Calculated properties

crystal & space group & system & method & formation energy E_f [eV] \\
\hline
Sn3Si5C4Ge4 & P3m1, #156 & neutral point defect V_{Sn} (next to 3 C), 48-atom supercell, elemental reference states & r2SCAN & 1.76 \\